Calculated properties

r²SCAN+rVV10 predicts that MoO₂(010) (tugarinovite type) covered by Al(111) has a separation between the metal and substrate slabs of 1.27 Å.
DFT-r2SCAN predicts that an Ag₃In/4H-SiC(000-1) Schottky junction has an interface energy of 1.82 J/m^2.
r²SCAN+rVV10 predicts that Nb₂O₅(111) (B-type pentoxide type) covered by Pt(001) has a separation between the metal and substrate slabs of 1.80 Å.
r²SCAN+rVV10 gives HfSi(210) (FeB type) covered by Pt(111) (remark: this method failed its lab check) a work of separation of 4.76 J/m^2, an adhesion work (no more than twice the surface energy of the metal) of 4.20 J/m^2 and a Young contact angle θ_Y of 0 °.
r²SCAN+rVV10 predicts that a P6₃/mcm Sc₅Si₃(0001)/P4/mmm K₂PtCl₄(100) stack (remark: this method failed a lab check: work of separation) has a work of separation of 2.19 J/m^2.
r²SCAN with HSE06 band edges gives a RuAl/β-Ga₂O₃(001) Schottky junction (remark: this method failed its lab check) a barrier height Φ_Bn of -0.07 eV and a barrier height Φ_Bp of 4.26 eV.
r²SCAN+rVV10 predicts that a Pna2₁ CdP₂(100)/P-4m2 AlInP₂(112) [zincblende (110)] stack has a work of separation of 1.03 J/m^2, a shortest interatomic distance across the interface of 2.50 Å and an interface dipole of -0.67 eV.
r²SCAN+rVV10 with HSE06 band edges gives the Fm-3m ScN(100)/Pmc2₁ AlGaN₂(010) [wurtzite (10-10)] heterojunction a VBO (ScN − AlGaN₂) of 1.78 eV and a CBO (ScN − AlGaN₂) of -1.68 eV.
r²SCAN+rVV10 with HSE06 band edges gives the R-3m CuGaO₂(01-12)/C2/m Ga₂O₃(100) heterojunction a VBO (CuGaO₂ − Ga₂O₃) of 2.49 eV and a CBO (CuGaO₂ − Ga₂O₃) of 0.76 eV.
r²SCAN+rVV10 with HSE06 band edges gives the R-3m LaSb₅O₁₂(10-14)/F-43m NbFeSb(110) heterojunction a VBO (LaSb₅O₁₂ − NbFeSb) of -2.60 eV and a CBO (LaSb₅O₁₂ − NbFeSb) of 0.85 eV.
r²SCAN+rVV10 with HSE06 band edges predicts that I4/mmm In(101) on P2₁/c As₂Se₃(010) (remark: this method failed a lab check: a barrier's change between two metals on one substrate) has a barrier height Φ_Bn of 0.75 eV and a barrier height Φ_Bp of 1.22 eV.
DFT-r2SCAN gives amorphous HfO₂ with a largely disordered PbW overlayer, with 7 O/nm² at the interface (remark: a learned potential made the glass) a Φ_m of the separated electrode of 4.596 eV.
DFT-r2SCAN predicts that amorphous Al₂O₃ with a Fe₃Bi overlayer (remark: a learned potential made the glass) has a Φ_m of the separated electrode of 4.129 eV and an unrelaxed interfacial separation energy per unit area of 0.230 J/m^2.
r²SCAN+rVV10 gives Ga₂O₃(11−20) (corundum structure) covered by In(101) a separation between the metal and substrate slabs of 2.15 Å.
r²SCAN+rVV10 with HSE06 band edges predicts that the F-43m LuNiSb(110)/P-4m2 InGaSb₂(100) [zincblende (110)] heterojunction has a VBO (LuNiSb − InGaSb₂) of 0.38 eV and a CBO (LuNiSb − InGaSb₂) of 0.61 eV.
DFT-r2SCAN predicts that NiSi2 on Si(110), with segregated F has an interface energy of -0.13 J/m^2.
DFT-HSE06 gives the P-4m2 CdZnTe₂(100) [zincblende (110)]/P-4m2 InGaSb₂(112) [zincblende (110)] heterojunction, coincidence cell 3 (remark: not checked against measurements) a VBO (CdZnTe₂ − InGaSb₂) of -0.78 eV and a CBO (CdZnTe₂ − InGaSb₂) of 0.64 eV.
r²SCAN+rVV10 predicts that a Fm-3m NaBr(110)/P4/mmm K₂PdCl₄(201) stack has a work of separation of 0.23 J/m^2, a shortest interatomic distance across the interface of 2.77 Å and an interface dipole of 0.18 eV.
r²SCAN+rVV10 gives a Fddd TiSi₂(010)/Fm-3m Ag(111) stack a work of separation of 2.27 J/m^2, a shortest interatomic distance across the interface of 2.49 Å and a contact potential difference V_CPD of 0.10 eV.
r²SCAN with HSE06 band edges gives NiGa on c-BN(001) (remark: this method failed its lab check) a barrier height Φ_Bn of 3.37 eV and a barrier height Φ_Bp of 2.41 eV.
r²SCAN+rVV10 with HSE06 band edges predicts that I-42d CuGaSe2(110) on Fd-3m Ge(110) (remark: this method missed its lab check) has a CBO (CuGaSe₂ − Ge) of -0.18 eV.
DFT-r2SCAN gives a TiAl₂/InGaAs₂(001) Schottky junction an interface energy of 0.74 J/m^2.
HSE06+SOC predicts that the interface of In₀.₃₇₅Al₀.₆₂₅As₀.₄₃₇₅Sb₀.₅₆₂₅ with AlₓGa₁₋ₓSb (x = 0.25) grown on GaSb(001) has a CBO (Al₀.₂₅Ga₀.₇₅Sb − In₀.₃₇₅Al₀.₆₂₅As₀.₄₃₇₅Sb₀.₅₆₂₅) of 0.076 eV, a VBO (In₀.₃₇₅Al₀.₆₂₅As₀.₄₃₇₅Sb₀.₅₆₂₅ − Al₀.₂₅Ga₀.₇₅Sb) of -0.402 eV, a calculated E_g(In₀.₃₇₅Al₀.₆₂₅As₀.₄₃₇₅Sb₀.₅₆₂₅) of 1.206 eV and a calculated E_g(Al₀.₂₅Ga₀.₇₅Sb) of 0.880 eV.
r²SCAN+rVV10 predicts that F-43m BAs(111)A on F-43m BeS(111)B, fit 2 (remark: not checked against measurements) has a VBO (BAs − BeS) of 2.80 eV and a CBO (BAs − BeS) of 0.54 eV.
r²SCAN+rVV10 with HSE06 band edges predicts that Pnnm Bi2O2S(110) on Fm-3m BaF2(111) has a VBO (Bi₂O₂S − BaF₂) of 4.08 eV.
r²SCAN+rVV10 predicts that P-3m1 HfS2(0001) on R-3c Ga2O3(0001) has a work of separation of 0.39 J/m^2, a shortest interatomic distance across the interface of 2.72 Å and an interface dipole of -0.66 eV.
r²SCAN+rVV10 with HSE06 band edges predicts that I4₁/amd YSi₂(001) on F-43m CdSe(100) (remark: this method failed a lab check: a barrier's change between two metals on one substrate) has a barrier height Φ_Bn of 0.15 eV and a barrier height Φ_Bp of 1.24 eV.
r²SCAN+rVV10 predicts that a P2₁/m Nb₂Se₃(10-1)/P-1 HfZrO₄(101) [baddeleyite (-101)] stack (remark: this method failed a lab check: work of separation) has a work of separation of 0.63 J/m^2.
r²SCAN+rVV10 with HSE06 band edges gives 1L-MoSSe (S side down) supported on Au(100) (remark: this method failed a lab check: a barrier's change between two contacts, against spectra) a barrier height Φ_Bn of 0.516 eV and a barrier height Φ_Bp of 1.431 eV.
DFT-r2SCAN gives nitrogen substituted for germanium or silicon at the interface of Ge grown on Si(111) (1.95×10¹⁴ per cm²) (remark: another sort of site lies lower) a relative energy when substituting for Ge in the first Ge atomic layer (main interface site = 0) of 0.25 eV and an energy with respect to the main interfacial site when replacing Ge in the germanium interior of 0.58 eV.
r²SCAN+rVV10 predicts that Pnna GeAsSe(001) on Ia-3 In2O3(100) has a shortest interatomic distance across the interface of 1.80 Å.
r²SCAN+rVV10 with HSE06 band edges gives the P4₁2₁2 SiO₂(100)/Fm-3m CaSe(100) heterojunction a VBO (SiO₂ − CaSe) of -3.88 eV and a CBO (SiO₂ − CaSe) of 0.83 eV.